First-principles data

formula  symmetry  case  method  remark  surface formation energy [J m-2]
Ca3YHf2As6  C2/m  (010) face, film thickness 5.9 Å  HSE  doubtful: it includes the strain energy of another functional's geometry  1.3
In3GaPAs3  Cm  (010) face, film thickness 10.5 Å  r²SCAN  -  0.6
YPd2Si  P63/mmc  (11-20) face, film thickness 10.6 Å  HSE  doubtful: it includes the strain energy of another functional's geometry  1.4
CaTl3  Pm-3m  (311) face, film thickness 5.7 Å  PET-OMat-S (machine-learned potential)  doubtful: the cells may differ in a second way, such as a distortion that only some of them made, so their differences needn't come from the stated change  0.4
MgLaRhGe2  I-4m2  (100) face, film thickness 6.2 Å  HSEsol  doubtful: it includes the strain energy of another functional's geometry  1.5
Ti6C5O  C2/m  (010) face, film thickness 13.6 Å  LDA  doubtful: it includes the strain energy of another functional's geometry  4.5
LaYO3  P6/mmm  (10-11) face, film thickness 16.2 Å  GGA-PBEsol  -  0.8
CaPd4P2  P42/mnm  (001) face, film thickness 3.7 Å  HISS  doubtful: it includes the strain energy of another functional's geometry  1.1
Pd2AgSn4  R-3m  (10-11) face, film thickness 7.5 Å  MACE-MPA-0 (machine-learned potential)  -  0.6
Ta2WMn  Pmma  (100) face, film thickness 8.9 Å  HISS+SOC  doubtful: it includes the strain energy of another functional's geometry  3.5
BaHfSe3  Cmcm  (001) face, film thickness 7.8 Å  HSE  -  0.4
In3B2PAs4  Imm2  (010) surface, 7.6 Å film  rev-vdW-DF2  doubtful: it includes the strain energy of another functional's geometry  0.5
Mg6AuBi2  P-62m  (10-10) face, film thickness 19.8 Å  HSE  doubtful: it includes the strain energy of another functional's geometry  0.5
Cu2SnTe3  Imm2  (010) face, film thickness 19.3 Å  PET-OMat-S (machine-learned potential)  -  0.3
Rb2NaMnF6  I4/mmm  (100) face, film thickness 5.9 Å  HSE  -  0.4
MgYAl  P63/mmc  (10-10) face, film thickness 17.4 Å  HSEsol  doubtful: it includes the strain energy of another functional's geometry  1.6